Simulation summary

* BiPS4 (Ibca), N on S's site, site 16f at 0.07 0.0 0.66, in the growth that favours it most: r2SCAN+rVV10 with HSE06 band edges defect formation energy E^f for a mid-gap Fermi level 2.07 eV
* gamma-Ca2SiO4 (Pnma), interstitial O, in the growth that favours it most: r2SCAN with HSE06 band edges defect formation energy E^f for a mid-gap Fermi level 1.94 eV
* BiAl2Se4 (P4/nnc), vacant Se site, Δμ at the growth limit of lowest defect ΔHf: r2SCAN+rVV10 with HSE06 band edges defect formation energy E^f for a mid-gap Fermi level 2.35 eV
* ordered PbZr0.75Ti0.25O3 (P1), vacant Zr site, 1a site at x = 0.14, y = 0.69, z = 0.37, growth conditions giving the lowest defect formation energy: r2SCAN with HSE06 band edges defect formation energy E^f for a mid-gap Fermi level -0.06 eV
* orthorhombic Sr2Si, Si-site P, Δμ at the growth limit of lowest defect ΔHf: r2SCAN with HSE06 band edges (remark: further charges may be stable) defect formation energy E^f for a mid-gap Fermi level -0.07 eV
* BaP10 (Cmc21), P-site As, 4a site at x = 0, y = 0.19, z = 0.58, growth conditions giving the lowest defect formation energy: r2SCAN with HSE06 band edges defect formation energy E^f for a mid-gap Fermi level -0.08 eV
* ordered Mg0.25Hg0.5Cd0.25Te (I-42m), vacant Hg site, Δμ at the growth limit of lowest defect ΔHf: r2SCAN+rVV10 with HSE06 band edges defect formation energy E^f for a mid-gap Fermi level 1.31 eV
* Mg2ZnTe3 (Cc), Li on Zn's site, in the growth that favours it most: r2SCAN+rVV10 with HSE06 band edges (remark: further charges may be stable) defect formation energy E^f for a mid-gap Fermi level 0.00 eV
* KNaS (Pnma), K-site Ba, Δμ at the growth limit of lowest defect ΔHf: r2SCAN with HSE06 band edges (remark: further charges may be stable) defect formation energy E^f for a mid-gap Fermi level -0.42 eV
* Cu2SiTe3 (Cc), vacant Te site, 4a site at x = 0.39, y = 0.42, z = 0.13, growth conditions giving the lowest defect formation energy: r2SCAN+rVV10 with HSE06 band edges (remark: further charges may be stable) defect formation energy E^f for a mid-gap Fermi level 2.04 eV
* LaInS3 (Pnma), In-site Cr, Δμ at the growth limit of lowest defect ΔHf: r2SCAN with HSE06 band edges defect formation energy E^f for a mid-gap Fermi level 0.10 eV
* LaNb7O12 (P21/c), interstitial H atom, Δμ at the growth limit of lowest defect ΔHf: r2SCAN with HSE06 band edges defect formation energy E^f for a mid-gap Fermi level 0.09 eV
* ordered ZnSnAs0.5P1.5 (C2), As-site C, Δμ at the growth limit of lowest defect ΔHf: r2SCAN with HSE06 band edges defect formation energy E^f for a mid-gap Fermi level 2.33 eV
* delta-SrSiO3, Sr-site Er, Wyckoff position 2i (0.08, 0.41, 0.34), at the chemical potential limit that most favours the defect: r2SCAN with HSE06 band edges defect formation energy E^f for a mid-gap Fermi level -1.09 eV
* β-ThCl4, Th-site Nb, Δμ at the growth limit of lowest defect ΔHf: r2SCAN+rVV10 with HSE06 band edges (remark: further charges may be stable) defect formation energy E^f for a mid-gap Fermi level 1.47 eV
* fresnoite (Ba2TiSi2O8), Ba-site Tb, Δμ at the growth limit of lowest defect ΔHf: r2SCAN with HSE06 band edges (remark: further charges may be stable) defect formation energy E^f for a mid-gap Fermi level -0.33 eV
* Hg3TeS2 (Cc), vacant S site, 4a site at x = 0.39, y = 0.26, z = 0.64, growth conditions giving the lowest defect formation energy: r2SCAN+rVV10 with HSE06 band edges (remark: further charges may be stable) defect formation energy E^f for a mid-gap Fermi level 0.08 eV
* InGa2As3 (Cc), Ga-site Mg, 4a site at x = 0.5, y = 0.25, z = -0.0, growth conditions giving the lowest defect formation energy: r2SCAN+rVV10 with HSE06 band edges defect formation energy E^f for a mid-gap Fermi level 0.42 eV
* CdIn2GeAs4 (I-42m), As-site O, Δμ at the growth limit of lowest defect ΔHf: r2SCAN+rVV10 with HSE06 band edges defect formation energy E^f for a mid-gap Fermi level 1.55 eV
* 3R-MoSe2, vacant Se site, 3a site at x = 0, y = 0, z = 0.42, growth conditions giving the lowest defect formation energy: r2SCAN+rVV10 with HSE06 band edges defect formation energy E^f for a mid-gap Fermi level 1.85 eV
* YAl3N4 (Cm), interstitial Ni atom, Δμ at the growth limit of lowest defect ΔHf: r2SCAN with HSE06 band edges (remark: further charges may be stable) defect formation energy E^f for a mid-gap Fermi level 1.92 eV
* 3R-MoTe2 (R3m), Nb on Mo's site, in the growth that favours it most: r2SCAN+rVV10 with HSE06 band edges defect formation energy E^f for a mid-gap Fermi level -0.21 eV
* SbP5O14 (Pnma), S on O's site, site 8d at 0.01 0.63 0.16, in the growth that favours it most: r2SCAN with HSE06 band edges (remark: further charges may be stable) defect formation energy E^f for a mid-gap Fermi level 0.61 eV
* ordered CuAlTe0.5S1.5 (C2), vacant Cu site, Δμ at the growth limit of lowest defect ΔHf: r2SCAN with HSE06 band edges defect formation energy E^f for a mid-gap Fermi level -0.03 eV